Computed values

| compound | space group | system | theory | remark | ΔE_f [eV] |
|---|---|---|---|---|---|
| La5Ru2Au intermetallic | Fmmm, No. 69 | neutral Au vacancy, relative to the pure elements, supercell of 32 atoms | HSE06 | doubtful: it includes the strain energy of another functional's geometry | 2.16 |
| Au3Zn13 intermetallic | Amm2, No. 38 | neutral Zn vacancy (site 3 of 7), gold-rich, 32 atoms/cell | PBEsol | - | 0.21 |
| ordered SrS0.2Se0.8 | I4/mmm, No. 139 | neutral Sr vacancy (next to 4 S and 2 Se), relative to the pure elements, supercell of 30 atoms | MACE-MPA-0+D3(BJ) (machine-learned potential) | - | 5.46 |
| Y4MnGe8 (yttrium manganese germanide) | Pmm2, No. 25 | neutral Mn-on-Y antisite defect (site 4 of 4), relative to the pure elements, supercell of 26 atoms | PET-OMat-S (machine-learned potential) | - | 3.42 |
| CsNa2P (cesium sodium phosphide) | Pmmn, No. 59 | neutral native Na interstitial, relative to the pure elements, supercell of 32 atoms | HSE06 | doubtful: it includes the strain energy of another functional's geometry | 1.50 |
| Be17Zr2 | R-3m | neutral Be vacancy (10-fold site), 38-atom cell, Be-rich | r²SCAN | - | 2.09 |
| Ca2Rh4InGa3 | P-4m2 | neutral Ga vacancy (5-fold site), 30-atom cell, from the pure elements | PBEsol | - | 2.41 |
| SrAs2S4 | P1 | neutral S vacancy (site 3 of 4), 35-atom cell, from the pure elements | PBEsol | - | 0.61 |
| ordered AlP0.8Sb0.2 | Cm, No. 8 | neutral native P interstitial, relative to the pure elements, supercell of 30 atoms | SCAN | doubtful: it includes the strain energy of another functional's geometry | 2.72 |
| HfNbTi3C5 (hafnium niobium titanium carbide) | R3m, No. 160 | neutral Ti-on-Nb antisite defect, relative to the pure elements, supercell of 40 atoms | SG4 | doubtful: it includes the strain energy of another functional's geometry | -0.38 |
| Sb6S4Se2Te3 | - | neutral Sb-on-S antisite (site 3 of 4) in a sheet, 30-atom cell, from the pure elements | PET-OMat-S (machine-learned potential) | - | 0.81 |
| Ca3Au9Sn2 | C2/m | neutral He interstitial, 28-atom cell, from the pure elements | HSE06 | doubtful: it includes the strain energy of another functional's geometry | 1.24 |